Simulation summary

With DFT-r2SCAN, we obtain for Al3NbO6 (P21/c) a density of 4.57 g/cm³, an energy above competing phases of 35 meV/atom and a cohesive energy of 6.52 eV/atom. Calculations on trigonal InZrN (P3m1, No. 156) with DFT-r2SCAN yield a density of 7.17 g/cm³, an energy above competing phases of 135 meV/atom, a cohesive energy of 5.46 eV/atom and a states at Fermi level of 0.31 per eV per atom. Calculations on tetragonal Y₂InGe₂ (P4/mbm, No. 127) with DFT-r2SCAN yield a density of 6.38 g/cm³, an energy above competing phases of -2 meV/atom, a cohesive energy of 4.49 eV/atom and a states at Fermi level of 0.45 per eV per atom. Calculations on tetragonal CuCo₂O₄ (copper cobaltite) (I4₁/amd, No. 141) with r2SCAN+U yield a density of 6.31 g/cm³ and an energy above competing phases of 2 meV/atom. Calculations on rhombohedral Cs₂NiFeO₄ (R3̄, No. 148) with r2SCAN+U yield a density of 5.08 g/cm³ and an energy above competing phases of 39 meV/atom. Calculations on tetragonal ordered Mg₀.₆Zn₀.₄O (I4/mmm, No. 139) with DFT-r2SCAN yield a density of 3.89 g/cm³, an energy above competing phases of 224 meV/atom and a cohesive energy of 4.44 eV/atom. With r2SCAN+rVV10, we obtain for orthorhombic RuIrO₅ (Pmn2₁, No. 31) a density of 7.84 g/cm³, an energy above competing phases of 25 meV/atom, a cohesive energy of 5.03 eV/atom and a states at Fermi level of 0.30 per eV per atom. With r2SCAN+U, we obtain for Mo3O8 (P21/c) a density of 3.96 g/cm³ and an energy above competing phases of 32 meV/atom. Calculations on C6H4N6Se2 (P-1) with r2SCAN+D4 yield a density of 2.60 g/cm³, an energy above competing phases of 280 meV/atom and a states at Fermi level of 0.10 per eV per atom. Calculations on ScNbFe2CoSi (Cmc21) with revTPSS yield a density of 7.10 g/cm³ and a states at Fermi level of 0.80 per eV per atom. Calculations on Na5Nd3Bi2O10 (P-1) with r2SCAN+rVV10 yield a density of 6.18 g/cm³ and an energy above competing phases of 19 meV/atom. Calculations on orthorhombic NbCoPd₄ (Amm2, No. 38) with DFT-PBEsol yield a density of 11.22 g/cm³, an energy above competing phases of 105 meV/atom and a states at Fermi level of 0.71 per eV per atom. Calculations on orthorhombic ScPtSi (Pnma, No. 62) with revTPSS yield a density of 9.10 g/cm³ and a states at Fermi level of 0.38 per eV per atom. With r2SCAN+U, we obtain for orthorhombic MnB₄O₇ (manganese(II) tetraborate) (Pmn2₁, No. 31) a density of 3.61 g/cm³ and an energy above competing phases of 65 meV/atom. Calculations on hexagonal ScZn₂ (P6₃/mmc, No. 194) with DFT-r2SCAN yield a density of 5.89 g/cm³, an energy above competing phases of 18 meV/atom, a cohesive energy of 2.71 eV/atom and a states at Fermi level of 0.75 per eV per atom. Calculations on triclinic Rh(BF₄)F₂ (P1̄, No. 2) with DFT-r2SCAN yield a density of 4.02 g/cm³, an energy above competing phases of 30 meV/atom and a cohesive energy of 4.49 eV/atom. With DFT-r2SCAN, we obtain for monoclinic Ti₁₃Mn₅Cu₆O₄ (Cm, No. 8) a density of 6.13 g/cm³, an energy above competing phases of 8 meV/atom, a cohesive energy of 4.93 eV/atom and a states at Fermi level of 0.53 per eV per atom. With DFT-r2SCAN, we obtain for monoclinic Y₄Ge (P2₁/c, No. 14) a density of 4.78 g/cm³, an energy above competing phases of 41 meV/atom, a cohesive energy of 4.53 eV/atom and a states at Fermi level of 0.53 per eV per atom. With DFT-r2SCAN, we obtain for Dy2PdGeO6 (P42/mnm) a density of 7.86 g/cm³ and an energy above competing phases of 319 meV/atom. With r2SCAN+U+rVV10, we obtain for tetragonal Pb₂TiO₃ (P4mm, No. 99) a density of 8.41 g/cm³, an energy above competing phases of 117 meV/atom and a states at Fermi level of 0.09 per eV per atom. With r2SCAN+rVV10, we obtain for orthorhombic Cu₃SnS₄ (Pmm2, No. 25) a density of 4.77 g/cm³, a cohesive energy of 3.91 eV/atom and a states at Fermi level of 0.377 per eV per atom. Experiment gives Cu3SnS4 (tetragonal, I-42m) a density of 4.645 g/cm³ (calculated from X-ray cell). Calculations on orthorhombic V₂Mn₂C₃ (Cmcm, No. 63) with DFT-r2SCAN yield a density of 6.18 g/cm³, a cohesive energy of 5.76 eV/atom and a states at Fermi level of 0.513 per eV per atom. Calculations on Ga3Br5 (P4/mmm) with r2SCAN+rVV10 yield a density of 4.71 g/cm³, an energy above competing phases of 226 meV/atom, a cohesive energy of 2.62 eV/atom and a states at Fermi level of 0.11 per eV per atom. Calculations on LaNi2Au3Sb4 (Pm) with r2SCAN+rVV10 yield a density of 10.64 g/cm³, an energy above competing phases of 95 meV/atom, a cohesive energy of 4.05 eV/atom and a states at Fermi level of 0.37 per eV per atom. Calculations on tetragonal CaFeZnAs₂ (P4/nmm, No. 129) with DFT-r2SCAN yield a density of 5.29 g/cm³, an energy above competing phases of 81 meV/atom, a cohesive energy of 3.41 eV/atom and a states at Fermi level of 0.04 per eV per atom. With DFT-r2SCAN, we obtain for cubic Sn (elemental tin) (Pm3̄m, No. 221) a density of 6.91 g/cm³, a cohesive energy of 3.12 eV/atom and a states at Fermi level of 0.545 per eV per atom. Measurements on Sn (I41/amd) find a cohesive energy of 3.12 eV per atom (0 K). Measurements on Sn (white tin (β, body-centred tetragonal), I41/amd) find a density of 7.3 g/cm³. With r2SCAN+U, we obtain for CaFe8In4V2O24 (C2/m) a density of 5.04 g/cm³ and an energy above competing phases of 40 meV/atom. With DFT-r2SCAN, we obtain for orthorhombic ZrTa₂Ge₃ (Pbam, No. 55) a density of 10.46 g/cm³, an energy above competing phases of 150 meV/atom, a cohesive energy of 5.95 eV/atom and a states at Fermi level of 0.47 per eV per atom. Calculations on orthorhombic YMoSe₃ (Pnma, No. 62) with r2SCAN+rVV10 yield a density of 6.68 g/cm³, an energy above competing phases of 127 meV/atom and a cohesive energy of 5.00 eV/atom. With r2SCAN+rVV10, we obtain for triclinic SnWO₃ (P1̄, No. 2) a density of 7.59 g/cm³, an energy above competing phases of 108 meV/atom and a cohesive energy of 5.88 eV/atom. Calculations on Mg5Be7As8 (P21/m) with r2SCAN+rVV10 yield a density of 3.95 g/cm³, an energy above competing phases of 18 meV/atom and a cohesive energy of 3.51 eV/atom. Calculations on tetragonal V₄O₅ (I4/m, No. 87) with r2SCAN+U yield a density of 5.17 g/cm³ and an energy above competing phases of 5 meV/atom.